First-principles data

| Compound | Symmetry | Method | Result |
|---|---|---|---|
| KSe3 | C2, monoclinic | r2SCAN+rVV10 | upper bound to the double-well depth of the polar distortion 48.6 meV atom⁻¹; E_nonpolar − E_polar 48.6 meV atom⁻¹ |
| Li2TaNbO6 | R3, rhombohedral | DFT (r2SCAN) | rms deviation of tantalum atoms from their equilibrium positions along one axis at 0 K 2.7 pm; rms deviation of tantalum atoms from their equilibrium positions along one axis at 300 K 5.6 pm |